Calculations on a neutral W vacancy in NbWO4 (Cmmm) (24-atom cell, from the pure elements) with PET-OMAD-S (machine-learned potential) yield an E_form of 1.14 eV.

Calculations on neutral Br_Cl in ordered Na3OBr0.5Cl0.5 (Fm-3m, cubic) (pure-element reservoirs, 40-atom supercell) with SCAN (remark: doubtful: the cell isn't fully relaxed) yield an E_form of 0.21 eV.

Calculations on neutral C_i in Nb2CN (R-3m, rhombohedral) (pure-element reservoirs, 28-atom supercell) with LDA (remark: doubtful: it includes the strain energy of another functional's geometry) yield an E_form of 4.51 eV.

With MACE-MPA-0 (machine-learned potential), we obtain for a neutral Si vacancy (site 1 of 2) in kyanite (Al2SiO5) (P-1) (32-atom cell, from the pure elements) an E_form of 14.77 eV.

Calculations on neutral Ge_Te in ordered GeS0.5Te0.5 (Cm, monoclinic) (biaxially strained by -2% in the (100) plane ({0001} in hexagonal notation), cell of 36 atoms, elemental reference states) with PBE (remark: doubtful: it includes the strain energy of another functional's geometry) yield an E_form of 1.08 eV.

Calculations on a neutral N vacancy (site 1 of 6) in YGaAl4N6 (Cm) (36-atom cell, from the pure elements) with PBEsol yield an E_form of 3.02 eV.

Calculations on neutral Sn_Si in ordered Sn0.5Si0.5C (P-4m2, tetragonal) (pure-element reservoirs, 32-atom supercell) with PBE yield an E_form of 1.89 eV.

With SevenNet-0 (machine-learned potential), we obtain for neutral Cs_i in vacancy-ordered double perovskite cesium hexaiodostannate (pure-element reservoirs, 36-atom supercell) an E_form of -2.10 eV.